First-principles data

According to DFT-HSE06, SnPb2Cd2S5 [Cm] (remark: doubtful: the cell and its end members may not have kept one structure) has an energy of mixing from Pb3Cd2S5 and Sn3Cd2S5 in the C2/m structure of -6.729 meV/atom.